Computed values

r²SCAN+rVV10 predicts that a free-standing HfO2 slab (parent phase: monoclinic P21/c, orientation: (-111), cation layers: 8) (each face losing 4 O per 44 Å² and gaining 2 F for every O lost) (remark: not checked against measurements) has a mean bond length of F bound to 3 cations (inside the film) of 2.29 Å and a mean Bader charge of F bound to 3 cations (inside the film) of -0.79 e.